First-principles data

Crystal  Symmetry  System  Method  Remark  Work function φ [eV]
TiIrSi$_{2}$ (titanium iridium silicide)  Pmc2$_{1}$  (110) face, 8.9 Å thick film  DFT-PBEsol  -  4.74
NbTiO4  Cmmm  (100) surface, 6.6 Å film  DFT-PBEsol  -  4.72
zinc-blende iron mononitride  -  (110) face, 10.5 Å thick film  revPBE  doubtful  4.75
L12 TiZn3  Pm-3m  (111) surface, 11.1 Å film  revPBE  -  3.38